Calculated properties

crystal  space group  theory  result
cubic Cu3B7O13Br boracite  -  r2SCAN shifted to the HSE06 gap  optical absorption edge at 10 μm⁻¹ (direct transitions only) 3.21 eV; α_dir(589 nm) 0.00 per μm; theoretical maximum power conversion efficiency of a 0.5 μm thick solar cell from direct absorption 2.4 %
Rb2LiAgF6  Fm-3m  r2SCAN shifted to the HSE06 gap  optical absorption edge at 10 μm⁻¹ (direct transitions only) 3.03 eV; α_dir(589 nm) 0.00 per μm; theoretical maximum power conversion efficiency of a 0.5 μm thick solar cell from direct absorption 5.2 %
Rb2LiRhF6  Fm-3m  r2SCAN shifted to the HSE06 gap  optical absorption edge at 10 μm⁻¹ (direct transitions only) 7.55 eV; α_dir(589 nm) 0.00 per μm; theoretical maximum power conversion efficiency of a 0.5 μm thick solar cell from direct absorption 0.0 %
cubic PmAgCs2Cl6  Fm-3m  r2SCAN+rVV10 shifted to the HSE06 gap  optical absorption edge at 10 μm⁻¹ (direct transitions only) 5.98 eV; α_dir(589 nm) 0.00 per μm; theoretical maximum power conversion efficiency of a 0.5 μm thick solar cell from direct absorption 0.0 %
cubic HgNa6F8  Fm-3m  r2SCAN shifted to the HSE06 gap  optical absorption edge at 10 μm⁻¹ (direct transitions only) 6.87 eV; α_dir(589 nm) 0.00 per μm; theoretical maximum power conversion efficiency of a 0.5 μm thick solar cell from direct absorption 0.0 %
cubic Al6Sr4PoO12  I-43m  r2SCAN shifted to the HSE06 gap  optical absorption edge at 10 μm⁻¹ (direct transitions only) 4.05 eV; α_dir(589 nm) 0.00 per μm; theoretical maximum power conversion efficiency of a 0.5 μm thick solar cell from direct absorption 2.4 %
cubic RhAlLa2O6  Fm-3m  r2SCAN shifted to the HSE06 gap  optical absorption edge at 10 μm⁻¹ (direct transitions only) 4.70 eV; α_dir(589 nm) 0.00 per μm; theoretical maximum power conversion efficiency of a 0.5 μm thick solar cell from direct absorption 0.1 %
cubic Rb3TeO4F  P-43m  r2SCAN shifted to the HSE06 gap  optical absorption edge at 10 μm⁻¹ (direct transitions only) 5.92 eV; α_dir(589 nm) 0.00 per μm; theoretical maximum power conversion efficiency of a 0.5 μm thick solar cell from direct absorption 0.0 %
cubic CaCr2O4 (calcium chromite)  Fd-3m  r2SCAN+U shifted to the HSE06 gap  optical absorption edge at 10 μm⁻¹ (direct transitions only) 4.94 eV; α_dir(589 nm) 0.00 per μm; theoretical maximum power conversion efficiency of a 0.5 μm thick solar cell from direct absorption 0.0 %
Ag5PdF8  I-4  r2SCAN shifted to the HSE06 gap  optical absorption edge at 10 μm⁻¹ (direct transitions only) 1.22 eV; α_dir(589 nm) 40 per μm; theoretical maximum power conversion efficiency of a 0.5 μm thick solar cell from direct absorption 26.8 %
K4Os2OCl10  I4/mmm  r2SCAN shifted to the HSE06 gap + SOC  optical absorption edge at 10 μm⁻¹ (direct transitions only) 1.93 eV; theoretical maximum power conversion efficiency of a 0.5 μm thick solar cell from direct absorption 28.6 %
Cs3TeF  Pm-3m  r2SCAN+rVV10 shifted to the HSE06 gap  optical absorption edge at 10 μm⁻¹ (direct transitions only) 3.56 eV; α_dir(589 nm) 0.00 per μm; theoretical maximum power conversion efficiency of a 0.5 μm thick solar cell from direct absorption 2.9 %
monoclinic OsTlNa2Br8  P2/m  r2SCAN+rVV10 shifted to the HSE06 gap  optical absorption edge at 10 μm⁻¹ (direct transitions only) 1.63 eV; theoretical maximum power conversion efficiency of a 0.5 μm thick solar cell from direct absorption 25.5 %
FrCl  Fm-3m  r2SCAN+rVV10 shifted to the HSE06 gap  optical absorption edge at 10 μm⁻¹ (direct transitions only) 6.53 eV; α_dir(589 nm) 0.00 per μm; theoretical maximum power conversion efficiency of a 0.5 μm thick solar cell from direct absorption 0.0 %
AgRhF6  P21/c  r2SCAN shifted to the HSE06 gap  optical absorption edge at 10 μm⁻¹ (direct transitions only) 1.55 eV; theoretical maximum power conversion efficiency of a 0.5 μm thick solar cell from direct absorption 31.3 %
cubic ordered Ba0.25Sr0.75O  Pm-3m  r2SCAN shifted to the HSE06 gap  optical absorption edge at 10 μm⁻¹ (direct transitions only) 5.10 eV; α_dir(589 nm) 0.00 per μm; theoretical maximum power conversion efficiency of a 0.5 μm thick solar cell from direct absorption 0.0 %